DFT results

V2WMoTe8 [Pmm2], Se substituting for Te (next to 2 Mo and 1 V), 1 in 16; rVV10; unit-cell parameter a: 3.603 angstrom; lattice constant b: 13.79 angstrom; unit cell dimension c: 6.294 angstrom; average distance from the dopant site to its 3 nearest neighbors: 2.560 angstrom; relative change in volume per atom: -1.205 %